formula	space group	system	measured	method	remark	E_vac − EF [eV]
Al	P4132	(001) surface, 8.7 Å film	Al (fcc, Fm-3m): work function 4.41 eV ((001) face)	mBEEF	-	4.3
TiMoN(110) slab	I41md	t_film = 5.9 Å	-	r2SCAN meta-GGA	-	3.5
Sc4FeZn3	P4/mmm	(110) surface, 11.3 Å film	-	GGA-PBEsol	-	3.8
La3Pt2NiSn3(10-10) slab	P-62m	t_film = 19.7 Å	-	GGA-PBEsol	-	2.9
Ni2AsSe2	P63/mmc	two-dimensional structure, 1 layer thick	-	r²SCAN+D3(BJ)	-	5.3
Sc4PdCu2Ga	R-3m	(10-10) surface, 5.3 Å film	-	r2SCAN meta-GGA	-	3.4
HfTi2C(100) slab	Cmmm	t_film = 11.4 Å	-	BLYP	-	3.1
Ta2Ni3(110) slab	P4/nmm	t_film = 6.6 Å	-	r2SCAN meta-GGA	-	4.7
BaPdCuGa2(110) slab	P4/nmm	t_film = 4.4 Å	-	HSE06 hybrid DFT	doubtful	2.8
Ga2BP3	Cm	(010) surface, 5.4 Å film	-	DFT-LDA	doubtful	5.7
ScHfZn2	-	(110) film, about 9 Å thick, with Ag for the outermost Hf	-	HSE06 hybrid DFT	-	3.6
Co3Ni8(100) slab	C2/m	t_film = 3.8 Å	-	HSEsol	doubtful	4.2